With ωB97M-V//r²SCAN+rVV10, we obtain for the etch step (*O)2Si(OH)2 + HF(g) → (*O)2SiF(OH) + H2O(g) (HF replacing OH, with a neighbouring group of the surface as the proton's relay) on amorphous SiO2 with 4.1 OH per nm² (at a site where one Si atom starts bonded to O at 1.60, O at 1.63, O at 1.64, O at 1.64 Å, 1.45 nm² cell) (remark: not checked against measurements; a better way to the gas may need less; one patch of a glass that a learned potential made; one site of one small amorphous model; the surface is metastable, as it has a lower form) a desorption energy of the gaseous product of 0.28 eV.
Calculations on the reaction H* + H* → H2(g) (recombinative desorption; both atoms leave one Si atom) with both atoms from the first of two neighbouring top atoms that aren't dimerised (SiH-H and GeH-H) on H-covered Si(001)-2×1 (2.36 nm² supercell) with ωB97M-V//r²SCAN+rVV10 with a CCSD(T) cluster correction (remark: not checked against measurements; includes a rearrangement after desorption) yield a desorption energy of the gaseous product of -0.25 eV.